Calculated properties

| compound | system | theory | remark | tensile surface stress along the 3.25 Å in-plane lattice vector (compression negative) [N/m] | in-plane surface stress normal to the 3.25 Å lattice vector (positive = tensile) [N/m] | surface shear stress magnitude along the 3.25 Å cell vector [N/m] |
|---|---|---|---|---|---|---|
| free-standing (100) film of 6 cation layers cut from body-centred tetragonal (P42/mnm) ZnO | Miller indices referred to a 5.5 × 5.5 × 3.3 Å cell, clean surface | r²SCAN+rVV10 | not checked against measurements | -1.05 | -1.26 | 0.00 |